formula  system  method  remark  largest barrier from a minimum on the path itself [eV]  reaction energy for desorption of the gaseous product [eV]
amorphous Si3N4 with 4.3 NH2 and 4.3 NH per nm²  reaction C4H11N* → C4H8 + H2N* + H* at a full inhibitor layer of butylamine (bound by BuNH2 → C4H11N*; 1.7 per nm²), 1.16 nm² cell  HSE06-D3(BJ)//r²SCAN+rVV10  r2SCAN+rVV10 missed its lab check on layers' densities and losses; its edge-sharing tetrahedra may be unusually reactive; one patch of a glass that a learned potential made; other bonds change too; the slab has a lower form  1.66  0.54